At the r²SCAN+rVV10 level, NaPbF3 in R3c shows a density of 6.24 g/cm³, an energy above competing phases of 30 meV/atom and a cohesive energy of 4.10 eV/atom.
According to r²SCAN+rVV10, AsSeBr in P3m1 has a density of 5.03 g/cm³, an energy above competing phases of 16 meV/atom and a cohesive energy of 2.70 eV/atom.
At the r²SCAN+rVV10 level, KZnBi in No. 194 shows a density of 5.32 g/cm³, an energy above competing phases of -29 meV/atom, a cohesive energy of 2.08 eV/atom and a states at Fermi level of 0.01 per eV per atom.
At the r²SCAN+rVV10 level, NbAs in No. 187 shows a density of 7.98 g/cm³, an energy above competing phases of 6 meV/atom, a cohesive energy of 5.73 eV/atom and a states at Fermi level of 0.17 per eV per atom. In the lab, NbAs (tetragonal, I41md) shows a density of 7.93 g/cm³.
According to r²SCAN+U+rVV10, FeF4 in P42/mnm has a density of 3.67 g/cm³ and an energy above competing phases of 68 meV/atom.
According to DFT-PBE, RhGa3 in No. 63 has a density of 8.03 g/cm³, an energy above competing phases of -20 meV/atom, a cohesive energy of 3.84 eV/atom and a states at Fermi level of 0.33 per eV per atom.
At the DFT-r2SCAN level, SrPu2O6 in No. 151 shows a density of 9.40 g/cm³, an energy above competing phases of 76 meV/atom and a cohesive energy of 5.94 eV/atom.
According to r²SCAN+U, Ac2NiTcO6 in No. 13 has a density of 8.95 g/cm³ and an energy above competing phases of 44 meV/atom.
According to DFT-r2SCAN, monticellite (CaMgSiO4) has a density of 3.06 g/cm³, an energy above competing phases of -14 meV/atom and a cohesive energy of 6.05 eV/atom. In experiments on it, the density is 3.046 g/cm³ (monticellite, 298 K).
According to DFT-r2SCAN, EuCdBi2 in I4/mmm has a density of 9.41 g/cm³, an energy above competing phases of -11 meV/atom, a cohesive energy of 2.54 eV/atom and a states at Fermi level of 0.40 per eV per atom.
According to r²SCAN+rVV10, NaCu2O2 in Pnma has a density of 5.22 g/cm³, an energy above competing phases of -42 meV/atom and a cohesive energy of 4.04 eV/atom.
According to DFT-r2SCAN, LiBa2IrO6 in No. 225 has a density of 7.12 g/cm³, an energy above competing phases of -65 meV/atom and a cohesive energy of 5.00 eV/atom.
At the DFT-PBE level, LiYPtGe in No. 216 shows a density of 8.63 g/cm³, an energy above competing phases of 68 meV/atom and a cohesive energy of 4.60 eV/atom.
According to DFT-r2SCAN, Cs2RuO3 in No. 190 has a density of 4.17 g/cm³, an energy above competing phases of -35 meV/atom and a cohesive energy of 4.12 eV/atom.
At the r²SCAN+rVV10 level, Li3LaCrN3 in No. 148 shows a density of 4.74 g/cm³, an energy above competing phases of 32 meV/atom and a cohesive energy of 4.33 eV/atom.
According to DFT-r2SCAN, Sr3CrRuO7 in I4mm has a density of 5.71 g/cm³, an energy above competing phases of 40 meV/atom, a cohesive energy of 5.43 eV/atom and a states at Fermi level of 0.28 per eV per atom.
According to r²SCAN+rVV10, Li3AlS3 in C2221 has a density of 1.93 g/cm³, an energy above competing phases of 53 meV/atom and a cohesive energy of 3.98 eV/atom.
At the r²SCAN+D4 level, Bi3Ga2Te3Cl9 in No. 156 shows a density of 4.29 g/cm³ and an energy above competing phases of 142 meV/atom.
According to DFT-PBE, CaHfN2 in No. 166 has a density of 7.77 g/cm³, an energy above competing phases of -219 meV/atom and a cohesive energy of 6.27 eV/atom.
According to r²SCAN+rVV10, K3Sc(PO4)2 in No. 147 has a density of 3.05 g/cm³, an energy above competing phases of -60 meV/atom and a cohesive energy of 5.47 eV/atom.
At the DFT-r2SCAN level, Hf3P2 in No. 62 shows a density of 11.08 g/cm³, an energy above competing phases of -25 meV/atom, a cohesive energy of 6.43 eV/atom and a states at Fermi level of 0.42 per eV per atom. Measurements on it find a density of 11.1 g/cm³ (X-ray).
According to DFT-r2SCAN, ScPtAl in No. 194 has a density of 8.64 g/cm³, an energy above competing phases of 71 meV/atom, a cohesive energy of 5.59 eV/atom and a states at Fermi level of 0.39 per eV per atom.
At the DFT-r2SCAN level, Fe5O8 in No. 166 shows a density of 4.85 g/cm³, an energy above competing phases of 76 meV/atom, a cohesive energy of 5.09 eV/atom and a states at Fermi level of 0.08 per eV per atom.
According to r²SCAN+rVV10, PdRhTe2Br2 in No. 12 has a density of 6.87 g/cm³, a cohesive energy of 3.51 eV/atom and a states at Fermi level of 0.068 per eV per atom.